DFT results

When Mg at the Σ5 (310)[001] symmetric tilt grain boundary in fcc Rh (one solute atom per 0.91 nm²) is calculated with PBEsol (remark: the same calculation in r2SCAN missed its lab check), the minimum segregation energy over all sites, relative to a substitutional site in bulk Rh (negative if bound) is -0.58 eV.